Simulation summary

We ran r2SCAN+D4 on ScSbS3 (P21/m) and found that its E_form is -1.22 eV atom⁻¹.
When triclinic copper(II) tungstate is calculated with Boltzmann equation in r2SCAN+U, the wave-like tunneling fraction of the lattice thermal conductivity at 300 K from the Boltzmann transport equation with r2SCAN+U is 4.65 % and the average phonon linewidth-to-frequency ratio at 300 K from the Boltzmann transport equation with r2SCAN+U is 1.73 %.